Simulation summary

Formula & Case & Functional & Remark & Ga 1s binding energy shift in the initial-state approximation, relative to the Ga mean in the pristine film [eV] & Initial-state Ga 1s core-level binding energy shift relative to the same atom in the defect-free structure [eV] \\
\hline
amorphous GaZnO_x (Ga/Zn = 1/2) & Ga atom (bonded to 4 O; 2.47 Å from the defect) at interstitial H (charge -1; as a hydroxyl; nearest metals Zn at 2.4 Å, Ga at 2.5 Å, Zn at 2.5 Å, Zn at 2.5 Å and Ga at 3.0 Å) & DFT-r2SCAN & not checked against measurements; a learned potential made the glass; metals trap two of the electrons, and in HSE06 such forms are almost never as stable as charge +1; without the cell's charged background, about 0.2 eV higher per unit of positive charge; with the core hole its sign may differ & -0.05 & 0.11 \\